Calculated properties

Within r2SCAN+rVV10, the reaction Hf-O + H2 → Hf-H + H-O of one molecule with one Hf-O bond in a-HfO₂ (breaking one 1.92 Å bond, chosen for its low saddle-point energy, between an attacked Hf with 7 O ligands and a leaving O linking 2 Hf at an angle of 113°) (remark: this method missed its lab check on reaction energies; a learned potential made the glass; other bonds change too; the search is unsure in glasses with a metal; the attacked bond doesn't fully break) is found to have a Gibbs free energy of reaction at 25 °C with each gas at 1 bar of 0.82 eV, a Gibbs free energy of reaction at 400 °C with each gas at 1 bar of 1.31 eV and a Gibbs free energy of reaction at 900 °C with each gas at 1 bar of 1.98 eV.
Within r2SCAN+rVV10, the reaction Si-O + H2 → Si-H + H-O of one molecule with one Si-O bond in CH₂-bridged OSG (SiCOH) with CH₂ at 25% of the bridging sites (modeled as Si₃₂C₁₆O₄₈H₃₂) (for one 1.62 Å Si–O bond selected for low product energy, attacked Si coordinated by 4 O, leaving O by 2 Si, Si–O–Si angle 162°) (remark: this method missed its lab check on reaction energies; the glass is a bond-switching model) is found to have a Gibbs free energy of reaction at 25 °C with each gas at 1 bar of 1.37 eV, a Gibbs free energy of reaction at 400 °C with each gas at 1 bar of 1.85 eV and a Gibbs free energy of reaction at 900 °C with each gas at 1 bar of 2.49 eV.